C13H15Cl2NO in P21 / r2SCAN+rVV10 / distance to the next valence band 0.00 eV
Rb2MnCrS4 in Fddd / r2SCAN+rVV10 / volume 27.1 Å³ per atom
TaPd15Sn4 in P4/mmm / r2SCAN / resistivity times mean free path along worst axis 130 ×10⁻¹⁶ Ω m²
Mn2CrAl in P4/mmm / r2SCAN / plasma frequency 4.33 eV / rms Fermi velocity 3.76 ×10⁵ m/s / resistivity times mean free path 11.4 ×10⁻¹⁶ Ω m² / lowest plasma frequency 3.62 eV / highest plasma frequency 4.64 eV / resistivity times mean free path along best axis 10.2 ×10⁻¹⁶ Ω m²
VNiAl2 in P4/mmm / r2SCAN / electrons per atom (filled shells, V 3d) 4.1 / band centre from the Fermi level (filled shells, V 3d) -1.55 eV / electrons per atom (filled shells, Ni 3d) 8.9 / band centre from the Fermi level (filled shells, Ni 3d) -1.76 eV / electrons per atom (filled shells, Al 3p) 2.3 / band centre from the Fermi level (filled shells, Al 3p) -3.62 eV
Ba2AuSn in P21/m / r2SCAN / mean Bader charge (Ba) 1.21 e / mean Bader charge (Au) -1.28 e / mean Bader charge (Sn) -1.14 e
Zn3Cr4PaO12 in Im-3 / r2SCAN+U / permittivity at 633 nm (ε1) 6.7 / permittivity at 633 nm (ε2) 2.4
ordered CdGe0.5Si0.5P2 in I-4 / HSE06 / calculated band gap 2.08 eV